{"compound": "decomposition of surface-bound BHCl to surface-bound BCl and hydrogen adatom on Ru(0001)", "method": "RPBE//rev-vdW-DF2", "remark": "not checked against measurements", "reaction energy at infinite separation of the adsorbed species [eV]": -0.36}